| Formula | Space group | Case | Theory | Remark | Calculated band gap [eV] | expt. |
|---|---|---|---|---|---|---|
| Mg4Pt2Ag | R-3m | (10-11) surface, 11.5 Å film | HSEsol | - | 0.00 | - |
| Ni₂AuIn | P6mm, hexagonal | (101̄0) slab, thickness t = 10.2 Å | hybrid DFT (HSE06) | - | 0.00 | - |
| Al2GeO5 | Pnnm | - | PBEsol+D3(BJ) | - | 3.80 | - |
| AgMn2AsTe4 | I-42m | - | DFT (r2SCAN) | not the ground state | 0.49 | - |
| ordered Cu₂CdSiTe₃.₅Se₀.₅ | P1, triclinic | - | DFT-PBEsol | - | 0.00 | - |
| chalcopyrite ZnSnN₂ | - | (110) slab, thickness t = 8.4 Å | HSE12 | - | 1.77 | - |
| NaPdTl2F6 | I4/mmm | (100) surface, 5.9 Å film | hybrid DFT (HSE06) | - | 0.00 | - |
| Mg₆Si₂N | Fm3̄m, cubic | (111) slab, thickness t = 4.9 Å | hybrid DFT (HSE06) | - | 0.00 | - |
| Ga4TeS3 | Cm | sheet, 1 layer | HISS+SOC | - | 2.57 | - |
| Y₄CuIn | P2₁/m, monoclinic | (110) slab, thickness t = 8.3 Å | HISS | - | 0.00 | - |
| ordered Hf₀.₅Zr₀.₅TiAs | I4mm, tetragonal | - | HISS | - | 0.00 | - |
| La₂ZnCrO₆ | R3̄, rhombohedral | (112̄0) slab, thickness t = 5.5 Å | HSEsol | - | 3.02 | - |
| AgPtCu₁₀ | I4/mmm, tetragonal | - | DFT (r2SCAN) | - | 0.00 | - |
| Ag3InSn2 | Cmcm | (010) surface, 12.8 Å film | hybrid DFT (HSE06) | - | 0.00 | - |
| Ca2WO3F4 | Cc | - | CAM-B3LYP | - | 8.06 | - |
| Hf₂TiO₆ | P4₂/mnm, tetragonal | (001) slab, thickness t = 9.4 Å | DFT (LDA) | - | 2.89 | - |
| ordered Sc₂S₂.₅Se₀.₅ | C2/m, monoclinic | (010) slab, thickness t = 3.7 Å | hybrid DFT (HSE06) | - | 2.68 | - |
| Rb₂NaCrF₆ | Fm3̄m, cubic | - | hybrid DFT (HSE06) | - | 5.84 | - |
| Co₂NiAl₃ | P3m1, trigonal | (112̄0) slab, thickness t = 5.4 Å | HISS | - | 0.00 | - |
| RbGdTe₄ | P4/nbm, tetragonal | (100) slab, thickness t = 13.5 Å | hybrid DFT (HSE06) | - | 1.42 | - |
| HPbOI | C2/m, monoclinic | freestanding sheet, 1 ML | hybrid DFT (HSE06) | - | 3.44 | - |
| Pt₂AgB | R3m, rhombohedral | (112̄0) slab, thickness t = 9.1 Å | hybrid DFT (HSE06) | - | 0.00 | - |
| Co₃PtPd₂ | - | thin film exposing the (100) face, thickness ≈ 11 Å, indices referred to the ordered cell, Ir substituted for the outermost Pd | HISS | - | 0.00 | - |
| V5Re6Si | Cmmm | - | N12 | - | 0.00 | - |
| Ir₅Rh₄ | I4/mmm, tetragonal | (100) slab, thickness t = 8.1 Å | hybrid DFT (HSE06) | - | 0.00 | - |
| YIr₄Ge₆ | I4̄2m, tetragonal | (100) slab, thickness t = 9.9 Å | DFT-PBEsol | - | 0.00 | - |
| RbIO2F2 | Pca21 | (100) surface, 8.4 Å film | DFT (r2SCAN) | - | 4.59 | - |
| Nb₅Te₄ | I4/m, tetragonal | (101) slab, thickness t = 6.8 Å | hybrid DFT (HSE06) | - | 0.00 | - |
| YCuSi | P6₃/mmc, hexagonal | (112̄0) slab, thickness t = 8.2 Å | DFT (LDA) | - | 0.00 | - |
| Ba₂Fe₂OSe₂F₂ | I4/mmm, tetragonal | (100) slab, thickness t = 8.2 Å | hybrid DFT (HSE06) | - | 0.00 | - |
| YGe | Pnma, orthorhombic | - | HSEsol | - | 0.00 | YGe (Cmcm): band gap 0 eV (metallic, no gap) |
| Pt₂NiAg | R3̄m, rhombohedral | - | HISS | - | 0.00 | - |